Computed values

| Compound | Symmetry | Case | Theory | Remark | Result |
|---|---|---|---|---|---|
| Nb₂Se | #129 | free-standing 2D crystal, 1 layer | PBEsol+DMFT | - | largest lasting moment of a d shell in the paramagnet 0.106 μB; largest instantaneous moment of a d shell 1.728 μB; mass enhancement of the quasiparticles 1.115 |
| CoMoV₂ | #225 | neutral vanadium-on-cobalt antisite, 32-atom cell | PBEsol+DMFT | - | largest lasting moment of a d shell in the paramagnet 0.504 μB; largest instantaneous moment of a d shell 1.863 μB |
| Pt₂Nb₃Ti₃ | #155 | - | PBEsol+DMFT | - | largest lasting moment of a d shell in the paramagnet 0.112 μB; largest instantaneous moment of a d shell 1.751 μB; mass enhancement of the quasiparticles 1.125 |
| Pt₃VSSe₇ | #6 | Se_Pt (q = 0) center (site 3 of 3), 24-atom cell | PBEsol+DMFT | - | largest lasting moment of a d shell in the paramagnet 1.679 μB; largest instantaneous moment of a d shell 2.308 μB |
| (11-20) Al₃Cu₂Ni₂ surface | #160 | 4.0 Å film | PBEsol+DMFT | - | largest lasting moment of a d shell in the paramagnet 0.311 μB; largest instantaneous moment of a d shell 0.983 μB; mass enhancement of the quasiparticles 1.640 |
| Ga₂CoIr | #225 | Ir_Ga (q = 0) center, 32-atom cell | PBEsol+DMFT | - | largest lasting moment of a d shell in the paramagnet 0.549 μB; largest instantaneous moment of a d shell 1.477 μB |
| Ni₅Ba₆O₁₅ | #155 | Se_Ni center (site 2 of 3), 1 in 5 | PBEsol+DMFT | - | largest lasting moment of a d shell in the paramagnet 1.888 μB; largest instantaneous moment of a d shell 1.925 μB |
| ScVFe4 | F-43m | Ta substituting for Sc, 1 in 4 | PBEsol+DMFT | - | largest lasting moment of a d shell in the paramagnet 1.003 μB; largest instantaneous moment of a d shell 2.172 μB |
| (001) TiHf₄C₂N₃ surface | #71 | 7.9 Å film | PBEsol+DMFT | - | largest lasting moment of a d shell in the paramagnet 0.126 μB; largest instantaneous moment of a d shell 1.438 μB; mass enhancement of the quasiparticles 1.064 |
| SnMnY₂O₆ | #146 | Va_O (q = 0) center (site 2 of 2), 40-atom cell | PBEsol+DMFT | - | largest lasting moment of a d shell in the paramagnet 4.828 μB; largest instantaneous moment of a d shell 4.846 μB |
| CoTeO3 | Pnma | (001) surface, 7.9 Å film | PBEsol+DMFT | not the ground state | largest lasting moment of a d shell in the paramagnet 2.884 μB; largest instantaneous moment of a d shell 2.908 μB |
| γ2-Mn5Al8 | R3m | W substituting for Mn (next to 7 Al and 5 Mn), 1 in 10 | PBEsol+DMFT | - | largest lasting moment of a d shell in the paramagnet 2.260 μB; largest instantaneous moment of a d shell 2.837 μB |
| CoPt2Rh12 | I4/m | - | PBEsol+DMFT | - | largest lasting moment of a d shell in the paramagnet 1.198 μB; largest instantaneous moment of a d shell 1.819 μB; mass enhancement of the quasiparticles 1.480 |
| (110) Ti₂Bi₂O₇ surface | #12 | 5.6 Å film | PBEsol+DMFT | - | largest lasting moment of a d shell in the paramagnet 0.000 μB; largest instantaneous moment of a d shell 1.221 μB |
| Co₈Nb₂TaTi | #115 | Va_Nb (q = 0) center, 24-atom cell | PBEsol+DMFT | - | largest lasting moment of a d shell in the paramagnet 0.344 μB; largest instantaneous moment of a d shell 1.765 μB |
| Ga₄Co₃Fe | #123 | - | PBEsol+DMFT | - | largest lasting moment of a d shell in the paramagnet 1.595 μB; largest instantaneous moment of a d shell 2.188 μB |
| PtCoFe₄ | #10 | - | PBEsol+DMFT | - | largest lasting moment of a d shell in the paramagnet 2.352 μB; largest instantaneous moment of a d shell 2.651 μB |
| (100) ZnPt₂TiLa surface | #119 | 6.0 Å film | PBEsol+DMFT | - | largest lasting moment of a d shell in the paramagnet 0.365 μB; largest instantaneous moment of a d shell 1.679 μB; mass enhancement of the quasiparticles 1.157 |
| (110) CuNi₈ surface | #139 | 5.2 Å film | PBEsol+DMFT | - | largest lasting moment of a d shell in the paramagnet 0.703 μB; largest instantaneous moment of a d shell 1.034 μB; mass enhancement of the quasiparticles 5.418 |
| Ti4Fe5Ga | P4/mmm | (110) surface, 4.1 Å film | PBEsol+DMFT | - | largest lasting moment of a d shell in the paramagnet 1.076 μB; largest instantaneous moment of a d shell 2.046 μB; mass enhancement of the quasiparticles 1.927 |
| β-Ga₂Se₃ | #9 | Ni_Ga center (site 2 of 2), 25% Ni | PBEsol+DMFT | - | largest lasting moment of a d shell in the paramagnet 0.310 μB; largest instantaneous moment of a d shell 1.037 μB |
| LiNbFeSn | F-43m | neutral Sn-on-Nb antisite, 32-atom cell | PBEsol+DMFT | - | largest lasting moment of a d shell in the paramagnet 0.274 μB; largest instantaneous moment of a d shell 1.759 μB |
| NiY₂Ge₃ | #191 | - | PBEsol+DMFT | - | largest lasting moment of a d shell in the paramagnet 0.048 μB; largest instantaneous moment of a d shell 0.970 μB; mass enhancement of the quasiparticles 1.064 |
| Ru₃CoV₄ | #229 | - | PBEsol+DMFT | - | largest lasting moment of a d shell in the paramagnet 1.184 μB; largest instantaneous moment of a d shell 1.906 μB |